Computed values

At the RPBE level, rhombohedral NiZr8As4Te8 (space group R-3m, rhombohedral) (compare: mixture) shows a RPBE band gap of 0.00 eV.